Calculated properties

HSE06 hybrid DFT run on LiNbO3-type zinc metagermanate in #161, (11-20) face, O termination above O and O, from the bulk band edges finished: IP = 9.15 eV
r²SCAN with HSE06 band edges run on alpha-yttrium fluorosulfide in #129, H in an interstitial position (H_i), growth conditions giving the lowest defect formation energy finished: defect formation energy ΔHD,q (q = +1, EF = EV) = 0.18 eV, defect formation energy ΔHD,q (q = 0, EF = EV) = 2.44 eV, defect formation energy ΔHD,q (q = -1, EF = EV) = 5.07 eV